DFT results

Mo(110) surface under thermal ALD of Mo with Mo(CO)₆, O₂ and H₂ supplied in turn, doses: 10 Pa for 2 s then 100 Pa for 10 s then 100 Pa for 10 s, with 5 s purges; a mean-field microkinetic model on rev-vdW-DF2 (worse than guessing on published processes) (remark: this model missed its lab check; the model has no sink for the precursor's carbon, so any that stays limits growth; saturation is unsure, as dense layers rebuild the surface; self-limited growth, with solid MoO2 favoured); net Mo growth per cycle (100 °C): 2.6 atoms/nm²